DFT results

| formula | space group | system | functional | remark | result |
|---|---|---|---|---|---|
| Hf3Ge2 | P4/mbm | - | DFT-PBEsol | - | total magnetic moment per atom 0.0 μB/atom |
| Mg3NiRh2 | Cmmm | (131) surface | DFT (r2SCAN) | - | surface energy σ 1.6 J/m2 |
| Ba2Mg15Al2 | R-3m | (10-11) slab | DFT (r2SCAN) | - | surface energy σ 0.7 J/m2 |
| fcc Ne | Fm-3m | - | rev-vdW-DF2 | - | total magnetic moment per atom 0.0 μB/atom |
| ZnMn2S4 | Fd-3m | - | DFT (r2SCAN) | - | modulus of rigidity 16 GPa; Young's modulus of elasticity 45 GPa |
| Cd4SeS3 | Pmn21 | - | a fit to the RPA's screening (on r2SCAN's bands) | - | inverse range of the dielectric screening 1.21 Å⁻¹ |
| Ge5Te7 | C2/m | - | r2SCAN+rVV10 | - | formation enthalpy 0.0 eV atom⁻¹ |
| Os7B3 | P63mc | - | DFT (r2SCAN) | - | atomic volume 12 Å^3/atom |
| V5Se8 | C2/m | - | revTPSS | - | formation enthalpy -0.8 eV atom⁻¹ |
| La5GeS4 | I4/m | - | r2SCAN+rVV10 | - | total magnetic moment per atom 0.0 μB/atom |
| 2H-SnS2 | P-3m1 | hydrogen interstitial (H_i) | the study of a defect in DD-RSH-CAM (with r2SCAN+rVV10's lattice and size correction) | - | defect acceptor level above the VBM (DD-RSH-CAM) 2.47 eV; deepest defect level from the nearest band edge (DD-RSH-CAM) 0.34 eV; DD-RSH-CAM donor level of Hi below the conduction band minimum 0.34 eV; H⁺ interstitial formation energy for EF at the top of the valence band (DD-RSH-CAM, chemical potential set by H2 gas) -0.68 eV |
| delafossite CuAlO2 | R-3m | - | r2SCAN+rVV10 | - | formation enthalpy -2.3 eV atom⁻¹ |
| K2PbTe2 | P21/c | - | r2SCAN+rVV10 | - | atomic volume 40 Å^3/atom |
| AlGeSe | R-3m | - | the study of doping limits (r2SCAN+rVV10, against HSE06's band edges) | - | VBM-referenced Fermi energy at the hole-doping limit -0.91 eV |
| Ba3Ti2O7 | I4/mmm | - | hybrid DFT (HSE06) | - | formation enthalpy -3.1 eV atom⁻¹ |
| IrHgIn3 | Pm-3m | - | DFT (r2SCAN) | - | modulus of rigidity 29 GPa; Young's modulus of elasticity 75 GPa |
| chalcopyrite InAlAs2 | I-42d | - | DFT (r2SCAN) | - | modulus of rigidity 36 GPa; Young's modulus of elasticity 92 GPa |
| Sr15Cu8Ir8VO48 | P1 | - | r2SCAN+U | the magnetic order is undecided | maximum atomic magnetic moment μ_max 1.12 μ_B; net magnetization 0.04 T; lowest energy among non-FM spin configurations, referenced to FM -19 meV per magnetic atom |
| Fe2GeSi | P4/mmm | phosphorus interstitial (P_i) | DFT (r2SCAN) | - | ΔV_rel(P_i) 46.4 Å3; difference in total cell magnetic moment (with minus without one interstitial P atom) 4.58 μ_B |
| Ca4In2N | I41/amd | (1 1 2) slab | DFT (r2SCAN) | - | surface energy σ 0.9 J/m2 |
| Sb4Te3S3 | Cm | - | optB86b-vdW | - | ρ 5.62 g/cm^3; decomposition energy (negative if stable) 17 meV per atom |
| InTeS | P21/c | (1 1 0) slab | r2SCAN+rVV10 | - | E_vac − E_CBM (semilocal DFT) 4.95 eV; semilocal ionization energy 5.06 eV |
| Ag2CdSnSe2S2 | C2 | (100) surface | DFT (r2SCAN) | - | surface energy σ 0.2 J/m2 |
| PtCr2O8 | C2/m | (0 0 1) slab, no spin | r2SCAN+rVV10 | - | E_vac − E_VBM 8.1 eV |